Calculated properties

WSi in P-6m2 by Boltzmann transport in two models of scattering (r2SCAN's bands fitted to HSE06's, with spin-orbit coupling) -> two-signed Seebeck coefficient at 600 K 0.0 μV/K
Ru2GeSi in P21, No. 4, temperature: 600, bands: hse06, doping: 19 by Boltzmann transport in two models of scattering (r2SCAN's bands fitted to HSE06's, with spin-orbit coupling) -> two-signed Seebeck coefficient at 600 K 0.0 μV/K
Pb7Bi4Te11Se2 in P-1, No. 2, temperature: 600, bands: hse06, doping: 19 by Boltzmann transport in two models of scattering (r2SCAN's bands fitted to HSE06's, with spin-orbit coupling) -> two-signed Seebeck coefficient at 600 K -145 μV/K
Tl9BiTe6 in I4/m, No. 87, temperature: 600, bands: hse06, doping: 21 by Boltzmann transport in two models of scattering (r2SCAN's bands fitted to HSE06's, with spin-orbit coupling) -> two-signed Seebeck coefficient at 600 K -9 μV/K
BiSb3Te6 in R-3m, temperature: 600, bands: hse06, doping: 19 by Boltzmann transport in two models of scattering (r2SCAN's bands fitted to HSE06's, with spin-orbit coupling) -> two-signed Seebeck coefficient at 600 K 0.0 μV/K
CdSbAs in I212121, No. 24, temperature: 600, bands: hse06, doping: 19 by Boltzmann transport in two models of scattering (r2SCAN's bands fitted to HSE06's, with spin-orbit coupling) -> two-signed Seebeck coefficient at 600 K -32 μV/K
ZrTeS in P21/m, No. 11, temperature: 600, bands: hse06, doping: 20 by Boltzmann transport in two models of scattering (r2SCAN's bands fitted to HSE06's, with spin-orbit coupling) -> two-signed Seebeck coefficient at 600 K 0.0 μV/K